Computed values

GAM run on ordered Sc₂LiAl₀.₅Ga₁.₅ [No. 38] (remark: doubtful: it relaxed to a cell whose proportions differ from the given one's by over 8%) finished: atomic volume = 19 Å3/atom